Formula & Symmetry & System & Theory & Remark & Result \\
\hline
FeCoNi3 & R3m & - & GGA-PBEsol & - & net spin moment 1.21 μB per atom \\
(110) MgLiKO$_{2}$ surface & C2/m & 9.5 Å thick film & MACE-MPA-0+D3(BJ) (machine-learned potential) & - & specific surface energy 1.49 J m-2 \\
W5Mo2C7 & P-6m2 & - & r²SCAN & - & ΔE$_{f}$ -0.22 eV/atom \\
(001) WTa$_{2}$Ge$_{6}$ surface & C222 & 20.1 Å thick film & r²SCAN+SOC & doubtful: it includes the strain energy of another functional's geometry & specific surface energy 1.56 J m-2 \\
LaPd4Se2 & P42/mnm & Ba substituting for La, 1 in 4 & r²SCAN & - & average DOS within approximately ±0.4 eV of the Fermi level 0.494 states/eV per atom \\
In$_{7}$P$_{2}$As$_{4}$Sb & Cm & Si$_{\mathrm{In}}$ (site 7 of 7), 1 out of 21 & r²SCAN & doubtful & substitution energy 1.43 eV \\
Mo$_{7}$TiN$_{8}$ & P$\bar{6}$m2 & - & HSE & - & average DOS within approximately ±0.4 eV of the Fermi level 0.307 states/eV per atom \\
GaSr$_{2}$Te$_{4}$ & P2$_{1}$/m & - & HSE & doubtful: it includes the strain energy of another functional's geometry & ΔE$_{f}$ -1.20 eV/atom \\
Sc$_{5}$SiSe$_{4}$ & - & (100) film, approximately 9 Å thick, {310} in cubic notation, with tellurium replacing the outermost selenium & r²SCAN & - & theoretical E$_{g}$ 0.00 eV \\
(100) CuNiZrSi$_{2}$ surface & I$\bar{4}$m2 & 3.7 Å thick film & r²SCAN & - & specific surface energy 2.13 J m-2 \\
stibnite Sb$_{2}$S$_{3}$ & Pnma & Ni$_{\mathrm{Sb}}$ (5-fold site), 1 out of 16 & rVV10 & - & cell spin magnetic moment 1 μB; largest atomic spin magnetic moment 0.544 μB \\
SnI2O6F2 & - & P substituting for O (site 1 of 3) in a sheet, 1 in 18 & WC & - & cell spin magnetic moment 1 μB; largest atomic spin magnetic moment 0.802 μB \\